formula	space group	case	theory	remark	surface energy [J/m^2]
ZrTi5N4	C2/m	(11-2) surface	r2SCAN	-	1.7
CdBeTe₂ (103) surface	I4̄2d, No. 122	-	r2SCAN	-	0.5
Ca₃CdTe₄ (310) surface	P4̄3m, No. 215	-	r2SCAN+rVV10	-	0.5
Zr₄FePt (312) surface	I422, No. 97	-	r2SCAN	-	1.9
La₃ZrO (110) surface	Pm3̄m, No. 221	-	PBEsol	perhaps lowered by a distortion	1.1
BaMgZn₂ (001) surface	Pnma, No. 62	-	r2SCAN	-	0.7
CaBiTaO₅ (211̄) surface	P2₁, No. 4	-	r2SCAN	-	0.8
SrPd₂Ga₂ (201) surface	P4/nmm, No. 129	-	r2SCAN	-	1.0
HfNb₂Mo (103) surface	Immm, No. 71	-	r2SCAN	-	2.5
TiNb₂C₂ (131) surface	C2/c, No. 15	-	r2SCAN	-	2.1
Pd₂Cu₅Ga (010) surface	Pbam, No. 55	-	r2SCAN	-	1.7
Ba5Bi3O11	Amm2	(011) surface	r2SCAN+rVV10	perhaps lowered by a distortion	0.5
CaCuGe (101̄2) surface	P6̄m2, No. 187	-	r2SCAN	-	0.9
Ti₂GeN (202̄1) surface	P6₃/mmc, No. 194	-	r2SCAN	-	1.6
ScHf3N	P3m1	(0001) surface	r2SCAN	-	1.7
ZrTi₂Ni (130) surface	Cmcm, No. 63	no spin	r2SCAN	-	2.2
SrBi₂Ta₂O₉ (100) surface	I4/mmm, No. 139	-	r2SCAN	-	1.1
wurtzite CdS (112̄0) surface	-	-	r2SCAN+rVV10	-	0.6
AgZnGaS₃ (103) surface	I4̄2d, No. 122	-	r2SCAN	-	0.6
MnGaAl₂ (211) surface	P4₂/mnm, No. 136	-	r2SCAN	-	1.4
delta-SrSiO₃ (001) surface	-	-	r2SCAN	-	0.7
Sc₂S₃ (103) surface	Fddd, No. 70	-	r2SCAN	-	0.6
CdBeSe2	Pna21	(110) surface	r2SCAN	-	0.4
SrZnF4	I41/a	(123) surface	r2SCAN	perhaps lowered by a distortion	0.6